First-principles data

| compound | symmetry | system | theory | remark | result |
|---|---|---|---|---|---|
| InGaAlP3 | P1 | neutral P_i center, simulation box of 24 atoms | r²SCAN | - | largest shift of a host atom 1.095 Å |
| Sc2Fe3Al | P63/mmc | - | PBEsol+DMFT | - | largest lasting moment of a d shell in the paramagnet 0.954 μB; largest instantaneous moment of a d shell 1.980 μB; mass enhancement of the quasiparticles 2.371 |
| Pb5CdS6(10-10) surface | P-3m1 | t_film = 10.7 Å | HSE | - | calculated smallest direct gap 1.426 eV |
| MoP2 | Cmc21 | Ti_Mo center, 1/12 substitution | r²SCAN+SOC | doubtful: it includes the strain energy of another functional's geometry | substitution energy -0.61 eV |
| NbRh | P4/mmm | Pb substituting for Nb, 1 in 16 | r²SCAN | doubtful | substitution energy 0.94 eV |
| Sr2CeO4(010) surface | Pbam | t_film = 15.4 Å | HSE | - | mean distance to the nearest neighbour 2.283 Å; distance between the film's outermost nuclei 14.01 Å; shortest distance between two atoms 2.141 Å |
| ZnTiO3(100) surface | P-1 | t_film = 9.9 Å | LDA | - | ionization potential 6.90 eV |
| SrLaAgSe3 | P21/m | (100) surface, 22.9 Å film | HSE | - | electron affinity 3.75 eV |